Calculated properties

formula & space group & system & theory & CBM effective mass [m0] \\
\hline
molybdenum vanadium rhenium sulfide Mo2VReS8 & No. 44 & +1.2% biaxial strain parallel to (010) & r²SCAN+rVV10 & 0.75 \\
HfSiC2 & No. 186 & - & LDA & 0.30 \\